HSE06 + SOC run on double perovskite NbAlSr2O6, electrons finished: maximum power factor divided by relaxation time at 300 K = 21 ×10¹⁰ W/(m K² s), maximum power factor divided by relaxation time at 600 K = 56 ×10¹⁰ W/(m K² s), maximum power factor divided by relaxation time at 900 K = 82 ×10¹⁰ W/(m K² s)
r2SCAN + SOC run on cubic SnRb2Cl6 in Fm-3m, holes finished: maximum power factor divided by relaxation time at 300 K = 26 ×10¹⁰ W/(m K² s), maximum power factor divided by relaxation time at 600 K = 44 ×10¹⁰ W/(m K² s), maximum power factor divided by relaxation time at 900 K = 52 ×10¹⁰ W/(m K² s)
HSE06 hybrid DFT run on tetragonal CdDy2Ge2 in P4/mbm, electrons finished: maximum power factor divided by relaxation time at 300 K = 0.0019 ×10¹⁰ W/(m K² s)
HSE06 + SOC run on As in Cmce, electrons finished: maximum power factor divided by relaxation time at 300 K = 12 ×10¹⁰ W/(m K² s), maximum power factor divided by relaxation time at 600 K = 36 ×10¹⁰ W/(m K² s), maximum power factor divided by relaxation time at 900 K = 65 ×10¹⁰ W/(m K² s)